With r2SCAN meta-GGA, we obtain for A15 Mo3Sn [Pm-3n] a density of states within about 0.2 eV of the Fermi level of 0.556 states/eV per atom.

Calculations on Ru2FeSi [Fm-3m] with DFT (PBE) (remark: doubtful) yield a density of states within about 0.2 eV of the Fermi level of 0.659 states/eV per atom.

Calculations on monoclinic WNbS<sub>4</sub> [Cm, #8] (+2.4% [001] uniaxial strain, lateral dimensions fixed) with vdW-DF-C09 yield a density of states within about 0.2 eV of the Fermi level of 0.450 states/eV per atom.

Calculations on LaHF [F-43m] (at 12 GPa) with DFT (PBE) yield a density of states within about 0.2 eV of the Fermi level of 0.410 states/eV per atom and a mean Fermi velocity of 4.463 10⁵ m/s.

With DFT (PBEsol), we obtain for hexagonal FeCrB<sub>4</sub> [P-6m2, #187] (-1% axial strain in the [1-100] direction) a density of states within about 0.2 eV of the Fermi level of 0.474 states/eV per atom, an energy relative to the unstrained cell of 0.798 meV/atom and a uniaxial stress, positive in tension of -3.202 GPa.

Calculations on tetragonal Sn<sub>3</sub>NiP<sub>4</sub> [I-42m, #121] (4 GPa) with WC (remark: doubtful) yield a density of states within about 0.2 eV of the Fermi level of 0.061 states/eV per atom.

Calculations on B2 GaNi with vdW-DF2 yield a density of states within about 0.2 eV of the Fermi level of 0.537 states/eV per atom and a mean Fermi velocity of 5.969 10⁵ m/s.

Calculations on tetragonal TaLi<sub>2</sub>Te<sub>2</sub> [P-4m2, #115] (lattice parameters set to Li<sub>2</sub>VTe<sub>2</sub> values) with DFT (PBEsol) yield a density of states within about 0.2 eV of the Fermi level of 1.221 states/eV per atom.